Simulation summary

According to r2SCAN+rVV10, Pm-3n W(100) on I4/mmm HfH2(101) has a work of separation of 3.82 J m-2, a minimum atom–atom distance between film and substrate of 1.90 Å and a contact potential difference of 1.32 eV.
According to r2SCAN+rVV10, P63/mmc InSe(0001) on P63/mmc CaIn2P2(0001) has a minimum atom–atom distance between film and substrate of 3.23 Å and an interface dipole Δ of 0.205 eV.
According to r2SCAN+rVV10, Ta(110) on TiO2(110) (brookite structure) has an interface spacing of 1.21 Å.
At the r2SCAN+rVV10 level, a film of cubic MgS(100) on cubic LaN(100) shows a work of separation of 1.24 J m-2, a minimum atom–atom distance between film and substrate of 2.56 Å and an interface dipole Δ of 1.79 eV.
According to r2SCAN+rVV10 with HSE06 band edges, Pnma NdRhO3(100) on C2/c BiVO4(010) (remark: 4f levels left out) has a valence band lineup (NdRhO3 measured from BiVO4) of 1.16 eV and a conduction band lineup (NdRhO3 measured from BiVO4) of 0.280 eV.
According to r2SCAN+rVV10, a film of cubic LaMg(100) on tetragonal ZnIn2Te4(100) (remark: this method failed a lab check: work of separation) has a work of separation of 2.08 J m-2.
According to r2SCAN+rVV10, Fm-3m Cu(110) on Cm AlGa3N4(010) [wurtzite (11-20)] has a minimum atom–atom distance between film and substrate of 1.97 Å and an interface dipole Δ of 0.0353 eV.
At the r2SCAN+rVV10 level, a film of hexagonal MoTe2(0001) on tetragonal MgH2(100) shows a work of separation of 0.225 J m-2, a minimum atom–atom distance between film and substrate of 3.09 Å and an interface dipole Δ of -0.357 eV.
At the r2SCAN+rVV10 with HSE06 band edges level, cubic K2O(111) on a cubic GaAs(111)B substrate, fit 2 shows a valence band lineup (K2O measured from GaAs) of -1.08 eV and a conduction band lineup (K2O measured from GaAs) of 0.831 eV.
At the r2SCAN+rVV10 level, a film of cubic BeSe(110) on orthorhombic Ba3P4(100) shows a minimum atom–atom distance between film and substrate of 2.08 Å.
According to r2SCAN meta-GGA, Hf5N2 in C2/c has a shear modulus G of 88 GPa and an E-modulus of 226 GPa.
At the a dielectric-dependent hybrid + spin-orbit coupling level, the PbHf0.25Sn0.75O3/BaSn0.5Ge0.5O3 heterojunction on a (001) BaSnO3 substrate (remark: this method failed a lab check: barrier for electrons) shows a conduction band lineup (BaSn0.5Ge0.5O3 measured from PbHf0.25Sn0.75O3) of -2.48 eV.